According to r²SCAN+rVV10, tetragonal (P42/nmc) Hf0.5Zr0.5O2 with Ta on 3.12% of the cation sites and N on 1.56% of the anion sites (stress-free, one quasi-random Zr16Hf15TaO63N cell) has a mean net Bader charge of Ta of 2.89 e, a mean net Bader charge of Hf of 2.74 e, a mean net Bader charge of Zr of 2.70 e, a mean net Bader charge of O of -1.36 e and a mean net Bader charge of N of -1.63 e.